DFT results

Compound, Space group, Functional, Result
HfZrPd2Ag2In2, P-4m2, r2SCAN, free-carrier plasma energy without interband screening 3.99 eV; first (lowest) plasmon energy 12.67 eV; solar absorptance of an opaque sample 50 %; luminous transmittance of a 10 nm thick film 37 %; width of the hyperbolic frequency range 0.00 eV; interband ε2 averaged over 800–2500 nm 25
Rb2MnSe2S, P-1, r²SCAN+rVV10, number of electrons in occupied 4p states per Rb atom 6.0; occupied Rb 4p band centre relative to the VBM -10.58 eV; number of electrons in occupied 3d states per Mn atom 5.5; occupied Mn 3d band centre relative to the VBM -2.77 eV; number of electrons in occupied 4p states per Se atom 4.9; occupied Se 4p band centre relative to the VBM -1.60 eV